{"formula": "Pd3Li", "sg": "Pm-3m", "case": "As atom occupying a Li lattice site, 1-in-8 replacement", "xc": "revPBE", "D(E) averaged from about 0.4 eV below to about 0.4 eV above E_F [states/eV per atom]": 0.831}
{"formula": "A15 Nb3Pb", "sg": "Pm-3n", "case": "Bi substituting for Pb, 1 in 8", "xc": "DFT (r2SCAN)", "remark": "doubtful", "D(E) averaged from about 0.4 eV below to about 0.4 eV above E_F [states/eV per atom]": 0.907}
{"formula": "Pb3S2Se (100)", "sg": "Imm2", "case": "film 4.3 angstroms in thickness", "xc": "DFT-PBE", "computed minimum direct band gap [eV]": 1.768}
{"formula": "ordered Al0.5Ga0.5N (100)", "sg": "P-4m2", "case": "film 11.0 angstroms in thickness", "xc": "DFT-PBEsol", "ionisation energy [eV]": 5.68}